## Sc5TiAl6 in Immm
r²SCAN results
mass density: 3.23 g cm⁻³

## C12H14N2NiO8 in P-1
r²SCAN+rVV10 shifted to the HSE06 gap results
direct absorption onset at α = 1 μm⁻¹: 3.75 eV
theoretical blueshift of the absorption onset from the bandgap: 0.33 eV
direct absorption onset at α = 10 μm⁻¹: 4.48 eV
absorption coefficient at 589 nm from direct transitions: 0.00 per μm
ideal solar cell efficiency for a 0.5 μm thick absorber with direct absorption only: 0.5 %

## La2Cu4InSn3 in P-4m2
r²SCAN results
N_5d(EF) of La in states/(eV·La atom): 0.62
N_4f(EF) of La in states/(eV·La atom): 0.094
N_3d(EF) of Cu in states/(eV·Cu atom): 0.11
N_5s(EF) of In in states/(eV·In atom): 0.065
N_5p(EF) of In in states/(eV·In atom): 0.34
N_5s(EF) of Sn in states/(eV·Sn atom): 0.029

## YVSe4 in P-1
r²SCAN+rVV10 results
Pugh's ratio B/G: 2.02
longitudinal sound velocity: 2.70 km/s
vt: 1.48 km/s
average sound velocity: 1.65 km/s
Debye temp.: 162 K
minimum lattice thermal conductivity κ_min: 0.34 W m⁻¹ K⁻¹

## La2Rh3Pt in R-3m
r²SCAN results
plasma frequency: 3.42 eV
Fermi-surface rms average of vF: 3.80 ×10⁵ m/s
figure of merit ρ0λ: 16.9 ×10⁻¹⁶ Ω m²
lowest Drude plasma frequency: 3.41 eV
max. plasma freq.: 3.44 eV
resistivity–mean free path product along the best axis: 16.7 ×10⁻¹⁶ Ω m²

## ThSF2 in Pmmn
r²SCAN results
electron effective mass m*: 4.10 m_0

## CdMnPtO6 in P-31c
r²SCAN results
volume per atom: 12 Å³/atom

## BaMg9Al3 in C2/m
r²SCAN results
shear elastic modulus: 30.7 GPa
modulus of elasticity: 74.3 GPa
Poisson ratio (ν): 0.21
mass density: 2.42 g cm⁻³
bulk modulus (K): 42.6 GPa
universal anisotropic index: 0.15

## LiCuScF6 in P42nm
r²SCAN results
theoretical bandgap energy: 1.2 eV

## PbCdInCl5 in C2/c
r²SCAN+rVV10 results
In NQCC (absolute value): 127 MHz
highest In NQR frequency: 20.8 MHz

## Zn2SnSiAs4 in I-42m
r²SCAN results
energy separation ΔE to the next valence band: 0.00 eV

## FePd5S in P4/mmm
r²SCAN results
iron electric field gradient (Vzz): 4.73 ×10²¹ V/m²
EFG asymmetry parameter η at the Fe site: 0.00
sulfur electric field gradient (Vzz): 1.10 ×10²¹ V/m²
EFG asymmetry parameter η at the S site: 0.00
S NQCC (absolute value): 1.85 MHz
highest S NQR frequency: 0.925 MHz